DFT results

| Compound | Space group | observed | Functional | Theoretical E_gap [eV] |
|---|---|---|---|---|
| CuMg2GaSe4 | I-42m | - | DD-RSH-CAM with spin-orbit coupling | 2.96 |
| Sc2TcGe2 | C2/m | - | r2SCAN meta-GGA | 0.00 |
| polar orthorhombic hafnium oxide | Pca21 | HfO2 (monoclinic, P21/c): band gap 6.0 eV (approximate) | PBE0 | 6.85 |
| Al2Ge2O7 | C2/c | - | r²SCANh | 5.47 |
| Ca4ZnO5 | I4 | - | TASK | 5.02 |
| Zn2Si2SbAs3 | C2 | - | G0W0 with spin-orbit coupling | 1.41 |
| Fe6RhGe | P4/mmm | - | r2SCAN meta-GGA | 0.00 |
| Ca7Tl3O2 | Cmmm | - | vdW-DF-cx | 0.00 |
| Cu2HgSiSeS3 | Pmn21 | - | HSE06 hybrid DFT | 1.50 |
| Ba3Nb2O8 | R-3 | - | HSE06 hybrid DFT | 6.17 |
| monoclinic dinitrogen tetroxide | P21/c | - | HSE06 hybrid DFT | 4.18 |
| CsZn4P3 | P4/mmm | - | HSE06 hybrid DFT | 0.90 |
| Zn2V2O7 | P21/c | - | HSE06 hybrid DFT | 4.44 |
| ZnInON | Pca21 | - | evGW0 | 1.38 |
| AgCd2InS4 | Pmn21 | - | HSE06 hybrid DFT | 1.87 |
| Ag4HgGe2S7 | Cc | - | HSE06 hybrid DFT | 1.64 |
| BaYCuSe3 | Cmcm | - | HSE06 hybrid DFT | 1.81 |
| HgSn(BO3)2 | R-3 | - | HSE06 hybrid DFT | 3.51 |
| Ca3V2O8 | C2/m | Ca3V2O8 (R3c): optical gap 3.5 eV (fundamental absorption boundary, optical absorption) | HSE06 hybrid DFT | 5.16 |
| KLiSi2O5 | P21 | - | HSE06 with spin-orbit coupling | 6.64 |
| Li2CdCl4 | Imma | - | HSE06 hybrid DFT | 5.14 |
| Ba2PbTeO6 | C2/m | - | DD-r²SCANH with spin-orbit coupling | 3.70 |
| Sr2Bi2O2Se3 | C2/m | - | HSE06 hybrid DFT | 1.64 |
| Ag2HgSnSe2S2 | C2 | - | HSE06 hybrid DFT | 0.75 |